First-principles data

Compound  Case  Method  Remark  Result
Pd adatom defect on a suspended 1T-SnSe<sub>2</sub> monolayer  -  r2SCAN+rVV10  the adatom has sunk in, nearly as a split interstitial; not checked against measurements  E<sub>form</sub> (neutral, fcc Pd reference) 0.49 eV
the product complex of the gas-phase ligand exchange NiCl2 + In(CH3)3 → Ni(CH3)Cl + In(CH3)2Cl  triplet  ωB97X-D3(BJ)  -  Ni–Cl distance (bond broken in the reaction) 2.27 Å; Mayer bond index of the Ni-Cl bond that the reaction cleaves 0.60; In–C distance (bond broken in the reaction) 4.60 Å; Mayer bond index of the In-C bond that the reaction cleaves 0.00; Ni-C bond distance (bond that forms during the reaction) 1.94 Å; Ni-C Mayer bond order (bond formed by the reaction) 1.04